DFT results

| compound | case | functional | remark | out-of-plane IR intensity per cell [km/mol] |
|---|---|---|---|---|
| (101)-oriented alpha-cristobalite SiO2 with 4.9 Q3 Si-OH surface sites per nm² | band of the O-H stretch of weakly hydrogen-bonded OH bonded to Si (the lower in wavenumber of 2 such; 2 modes per cell) at the reacting site before the step O-H* + SiPh(OMe)3 → O-SiPh(OMe)2* + MeOH, 1.6 nm² cell | r2SCAN+rVV10 | not checked against measurements | 37 |